{"compound": "an interstitial O2 molecule in amorphous InGaZnO4", "method": "HSE06 (relaxed in HSE06)", "remark": "a learned potential made the glass; not checked against measurements, and a related check on crystals missed", "σ[ε(0/-2)] across void-adjacent sites [eV]": 0.17, "σ[ε(0/-1)] across void-adjacent sites [eV]": 0.38}